Crystal	System	Functional	Remark	Result
SiH2F adsorbed on Si-terminated hexagonal MoSi2(10-11)	-	rev-vdW-DF2	the surface itself rearranges; a pose with a barely broken bond is lower; some starts fell apart, so it may be short-lived	shortest bond from adsorbate Si to surface Mo 2.54 Å; shortest bond from adsorbate Si to surface Si 2.68 Å; shortest bond from adsorbate H to surface Mo 1.88 Å; F-Si bond length within the adsorbate 1.66 Å; longest Si-H bond length within the adsorbate 1.68 Å
trisilylamine adsorbed on bare Mo(110)	intact molecule, surface coverage 0.89 nm^-2	r2SCAN+rVV10	partly dissociated, with a bond stretched by over 18%; at best metastable, as a reacted form is lower in r2SCAN+rVV10	shortest bond from adsorbate Si to surface Mo 2.52 Å; shortest bond from adsorbate N to surface Mo 2.27 Å; shortest bond from adsorbate H to surface Mo 1.81 Å; largest change in Si-H bond length on adsorption 0.279 Å; largest change in Si-N bond length on adsorption 0.087 Å